DFT results

At the transition-state theory on r2SCAN+rVV10 level, the reaction MoF6 → MoF5* + F* at a full inhibitor layer of acetylacetone (enol) (bound by Hacac → C5H7O2* + H*; 0.7 per nm²) on a-SiO2 (4.1 OH/nm²) (1.45 nm² cell, gas at 10 Pa) (remark: not checked against measurements; a product has no bond to the surface, and might desorb; from a constrained structure, not a true saddle; one patch of a glass that a learned potential made; the product can fall back, so it assumes a further step that takes 1 s; the slab has a lower form; with estimated vibrations) shows a log10(net TOF / s⁻¹) at 250 °C, without competing reactions of -1.7, a log10(net TOF / s⁻¹) at 400 °C, without competing reactions of -4.1 and a log10(net TOF / s⁻¹) at 550 °C, without competing reactions of -5.5.